* F_ads on free-standing monolayer puckered GeS: r2SCAN+rVV10 (remark: not checked against measurements) binding energy of the free neutral atom to the sheet (positive if bound) 3.24 eV
* LaPdCd (P-62m), r2SCAN-relaxed structure: hybrid DFT (HSE06) ballistic conductance per area (across the (0001) plane) 0.507 ×10¹⁵ S/m², ballistic conductance per area (across the (10-10) plane) 0.322 ×10¹⁵ S/m², ballistic conductance per area (across the (11-20) plane) 0.322 ×10¹⁵ S/m², ballistic conductance per area (across the (10-11) plane) 0.483 ×10¹⁵ S/m²
* interstitial H in amorphous In-Ga-Zn oxide (In:Ga:Zn = 2:1:1), 171-atom sample no. 7: DFT (r2SCAN) (remark: a learned potential made the glass; not checked against measurements; the RPA puts such levels lower in energy) transition level below conduction band (+1/-1, between each charge's most stable site, counting only the hydride at -1) -1.01 eV, transition level below conduction band (+1/-1, between each charge's most stable site) -0.63 eV
* a-InGaZnO<sub>4</sub> (cooled at 270 K/ps) with interstitial O, at a site where it rests at charge 0 as a peroxide ion, with O bonded to Ga at 1.84 Å, Zn at 2.01 Å, and O bonded to In at 2.13 Å: hybrid DFT (HSE06) (remark: a learned potential made the glass; not checked against measurements, and a related check on crystals missed; a single hole may be bound too weakly; one site in one model; a lower form of another sort isn't counted) transition level below conduction band (0/-1) 0.71 eV, transition level below conduction band (-1/-2) 1.28 eV, transition level above valence band (0/-1) 1.62 eV, transition level above valence band (-1/-2) 1.04 eV